Simulation summary

We ran PBE+D3(BJ) on a neutral S interstitial in Ti3SnS8 [P-3m1] (36-atom cell) and found that its largest host-atom relaxation distance is 1.344 angstrom.
We ran DFT (PBEsol) on neutral H in an interstitial position (H$_{\mathrm{i}}$) in ScInSiGeO$_{7}$ [P1] (33-atom cell) and found that its largest host-atom relaxation distance is 0.746 angstrom.
We ran DFT (r2SCAN) on neutral H in an interstitial position (H$_{\mathrm{i}}$) in HfTi$_{4}$N$_{5}$ [R$\bar{3}$m] (40-atom cell) and found that its largest host-atom relaxation distance is 0.155 angstrom.
We ran DFT (PBE) on a neutral Al interstitial in Ga3Al3As5Sb [P3m1] (36-atom cell) and found that its largest host-atom relaxation distance is 0.098 angstrom.
When a neutral native Se interstitial (Se$_{\mathrm{i}}$) in chalcopyrite CuGaSe$_{2}$ (32-atom cell) is calculated with DFT (PBEsol), the largest host-atom relaxation distance is 1.188 angstrom.
We ran DFT (PBEsol) on neutral F in an interstitial position (F$_{\mathrm{i}}$) in CoV$_{2}$O$_{6}$ [C2/m] (27-atom cell) and found that its largest host-atom relaxation distance is 0.230 angstrom.
When a neutral S interstitial in Tl3SbS3 [R3m] (28-atom cell) is calculated with DFT (PBEsol), the largest host-atom relaxation distance is 1.282 angstrom.
We ran DFT (PBEsol) on a neutral native Ni interstitial (Ni$_{\mathrm{i}}$) in NiS [P$\bar{3}$m1] (36-atom cell) and found that its largest host-atom relaxation distance is 1.163 angstrom.
We ran DFT (PBE) on a neutral Li interstitial in open-framework Si (Si24) [Cmcm] (36-atom cell) and found that its largest host-atom relaxation distance is 0.055 angstrom.
When the neutral Si vacancy (V$_{\mathrm{Si}}$) in Li$_{2}$Si [R$\bar{3}$m] (24-atom cell) is calculated with DFT (r2SCAN), the largest host-atom relaxation distance is 0.592 angstrom.
When neutral F in an interstitial position (F$_{\mathrm{i}}$) in PbS [P6$_{3}$mc] (36-atom cell) is calculated with r2SCAN+rVV10, the largest host-atom relaxation distance is 0.499 angstrom.
When neutral H in an interstitial position (H$_{\mathrm{i}}$) in MgZnAl$_{4}$O$_{8}$ [F$\bar{4}$3m] (28-atom cell) is calculated with DFT (PBEsol), the largest host-atom relaxation distance is 0.049 angstrom.
When neutral interstitial H (Hᵢ) in K₂RuMoO₆ [P4/mmm] (30-atom cell) is calculated with DFT (PBE), the largest host-atom relaxation distance is 0.143 angstrom.
When a neutral H interstitial in cubic ZrO2 [Fm-3m] (24-atom cell) is calculated with DFT (PBE), the largest host-atom relaxation distance is 0.030 angstrom.
We ran DFT (PBE) on a neutral native Al interstitial (Al$_{\mathrm{i}}$) in GaAl$_{7}$N$_{6}$P$_{2}$ [P1] (32-atom cell) and found that its largest host-atom relaxation distance is 0.816 angstrom.
We ran DFT (PBEsol) on a neutral native Al interstitial (Al$_{\mathrm{i}}$) in wurtzite AlN [P6$_{3}$mc] (under +1% of biaxial strain in the (0001) plane, 36-atom cell) and found that its largest host-atom relaxation distance is 1.415 angstrom.